Crystal  Symmetry  System  Theory  Distance from Ce to C (the 4 nearest C) [Å]  Stretching force constant between Ce and C (the 4 nearest C) [eV/Å²]
C  Fd-3m  Ce on C's site, neutral  r2SCAN meta-GGA  2.00  23.7